Calculated properties

- Hf3Mo2Si3(10-12) surface (#193): DFT (r2SCAN) E_surf 2.37 J/m2
- EuZnIn12Se7S7 (#146): r2SCAN+rVV10 (remark: the magnetic order is undecided) magnetic moment 0.25 μB/atom
- Sr12PdSn5O24 (#2): r2SCANh calculated energy gap including spin-orbit interaction 3.24 eV, theoretical density 5.80 g/cm^3, E_hull (compound itself excluded from the hull) 7 meV per atom
- ordered Ge0.125Si0.875 (#31): hybrid DFT (HSE06) ΔEf 0.02 eV atom⁻¹
- Zr(TeO3)2 (#92): DFT (r2SCAN) (remark: without LO-TO splitting) highest optical phonon frequency at Γ 870 1/cm
- half-Heusler ScRhTe(110) surface: band alignment in G0W0 (on r2SCAN's bands) IP (G0W0) 3.90 eV
- Sc5Hf2Ta3Os10(100) surface (#139): DFT (PBEsol) E_surf 2.86 J/m2
- Zr3Hg2C2 (#166): DFT (r2SCAN) magnetic moment 0.00 μB/atom